DFT results

formula, symmetry, method, result
B6As, R-3m, DFT-r2SCAN, occupation n_2p per B atom 2.4; B 2p-band center vs. VBM (occupied states) -4.34 eV; occupation n_4s per As atom 1.3; As 4s-band center vs. VBM (occupied states) -11.11 eV; occupation n_4p per As atom 3.1; As 4p-band center vs. VBM (occupied states) -3.35 eV
Ag2AlSn, P4/mmm, DFT-r2SCAN, occupation n_4d per Ag atom 9.8; band center ε_4d − EF of occupied Ag states -5.52 eV; occupation n_3p per Al atom 2.5; band center ε_3p − EF of occupied Al states -3.97 eV; occupation n_5s per Sn atom 1.6; band center ε_5s − EF of occupied Sn states -7.07 eV
vacancy-ordered double perovskite rubidium hexaiodotellurate, P4/mnc, r²SCAN+rVV10, occupation n_4p per Rb atom 6.0; Rb 4p-band center vs. VBM (occupied states) -10.23 eV; occupation n_5s per Te atom 2.0; Te 5s-band center vs. VBM (occupied states) -11.37 eV; occupation n_5p per Te atom 3.2; occupation n_5p per I atom 5.4
Ba2PdAl3, P63/mmc, DFT-r2SCAN, occupation n_5p per Ba atom 5.9; band center ε_5p − EF of occupied Ba states -13.81 eV; occupation n_4d per Pd atom 9.4; band center ε_4d − EF of occupied Pd states -3.20 eV; occupation n_3p per Al atom 2.5; band center ε_3p − EF of occupied Al states -2.12 eV